Calculated properties

Zr$_3$AlC$_2$ MAX phase [P6$_3$/mmc]
functional: r²SCAN
rms displacement of Zr along c at 298 K: 0.056 Å
root mean square atomic displacement (Zr, ⊥ c, 298 K): 0.052 Å
rms displacement of Al along c at 298 K: 0.065 Å
root mean square atomic displacement (Al, ⊥ c, 298 K): 0.166 Å
rms displacement of C along c at 298 K: 0.067 Å
root mean square atomic displacement (C, ⊥ c, 298 K): 0.061 Å

RbSeH [P21/m]
functional: r2SCAN+rVV10
rms displacement of Se along the a axis at 298 K: 0.199 Å
square root of the b-axis mean-square displacement of Se at 298 K: 0.191 Å
rms displacement of Se along c at 298 K: 0.189 Å

C$_6$H$_{10}$CdCl$_4$N$_2$ [P2$_1$/c]
functional: r2SCAN+rVV10
rms displacement of N along the a axis at 298 K: 0.139 Å
square root of the b-axis mean-square displacement of N at 298 K: 0.185 Å
rms displacement of N along c at 298 K: 0.182 Å
rms displacement of H along the a axis at 298 K: 0.191 Å
square root of the b-axis mean-square displacement of H at 298 K: 0.247 Å
rms displacement of H along c at 298 K: 0.244 Å

La$_3$Ga$_5$ZrO$_{14}$ [P321]
functional: r²SCAN
rms displacement of O along c at 298 K: 0.091 Å
root mean square atomic displacement (O, ⊥ c, 298 K): 0.104 Å

ZrGa [I4$_1$/amd]
functional: r²SCAN
rms displacement of Zr along c at 298 K: 0.067 Å
root mean square atomic displacement (Zr, ⊥ c, 298 K): 0.070 Å
rms displacement of Ga along c at 298 K: 0.073 Å
root mean square atomic displacement (Ga, ⊥ c, 298 K): 0.072 Å

MnPS$_4$ [C2/m]
functional: r2SCAN+rVV10
rms displacement of S along the a axis at 298 K: 0.092 Å
square root of the b-axis mean-square displacement of S at 298 K: 0.077 Å
rms displacement of S along c at 298 K: 0.079 Å

KPrS2 [R-3m]
functional: r2SCAN+rVV10
rms displacement of K along c at 298 K: 0.112 Å
root mean square atomic displacement (K, ⊥ c, 298 K): 0.128 Å
rms displacement of Pr along c at 298 K: 0.102 Å
root mean square atomic displacement (Pr, ⊥ c, 298 K): 0.082 Å
rms displacement of S along c at 298 K: 0.099 Å
root mean square atomic displacement (S, ⊥ c, 298 K): 0.094 Å

Er$_3$GaS$_6$ [Cmc2$_1$]
functional: r²SCAN
rms displacement of Er along the a axis at 298 K: 0.083 Å
square root of the b-axis mean-square displacement of Er at 298 K: 0.089 Å
rms displacement of Er along c at 298 K: 0.084 Å
rms displacement of Ga along the a axis at 298 K: 0.097 Å
square root of the b-axis mean-square displacement of Ga at 298 K: 0.089 Å
rms displacement of Ga along c at 298 K: 0.081 Å